Calculated properties

When a sheet of TiSnSe4 (+1.6% biaxial strain in its plane) is calculated with DFT-PBE, the E_strained − E_unstrained is 3.731 meV/atom and the average in-plane stress (tensile positive) is 1.054 N/m.
When a two-dimensional structure of HfSnS₂Se₂ (uniaxial Δa/a_0 = +1.5%, with a the shortest lattice vector) is calculated with HSEsol (remark: doubtful), the ionization potential (IP) is 6.49 eV.
When a two-dimensional structure of SnS₂ is calculated with DFT-HSE06, the computed lowest direct band-gap energy E_dir is 2.660 eV.
When ScLuO3 (P3m1) is calculated with DFT-PBE, the V/N is 11.8 Å^3/atom.
We ran PBE+D3(BJ) on WSnS₄ (No. 51) (uniaxial [010] strain of -0.5%) and found that its unit-cell edge length a is 11.16 Å, its b lattice parameter is 3.335 Å, its c lattice constant is 6.430 Å, its density is 5.978 g cm⁻³, its average nearest-neighbour interatomic distance is 2.441 Å and its smallest first-neighbour distance of sulfur is 2.364 Å.
We ran PET-OMat-S (machine-learned potential) on HfNiSi₂ (No. 123) and found that its lowest zone-centre optic mode frequency (negative when imaginary) is -84.62 cm-1.
We ran revPBE on PtPdSi (No. 119) and found that its N(E) within ~0.2 eV of E_F is 0.423 states/eV per atom and its Fermi-surface average of v_F is 6.890 10⁵ m/s.
When Sr₂ZrTiO₆ (No. 123) is calculated with DFT-PBE (remark: doubtful), the orientationally averaged effective hole mass (harmonic average) is 1.321 m_e.
When Li₂Se (No. 225) is calculated with DFT (LDA), the density is 3.068 g cm⁻³, the average nearest-neighbour interatomic distance is 2.537 Å, the unit-cell edge length a is 5.858 Å and the avg. NN distance at the Li site (4 neighbors) is 2.537 Å. As measured, it has a density of 2.91 g/cm³ and a = 6.017 Å (antifluorite).
When Zr₆Co₁₆Ga₆Al (No. 225) is calculated with DFT-PBE, the V/N is 13.6 Å^3/atom.
When ordered Mg₀.₇₅Cd₀.₂₅O (No. 221) (-1.5% equibiaxial strain in (111), other strain components zero) is calculated with DFT-PBE, the computed lowest direct band-gap energy E_dir is 3.144 eV.
When Ti₂Si₃C₅ (No. 156) is calculated with DFT-r2SCAN, the m_e* is 0.69 m_e.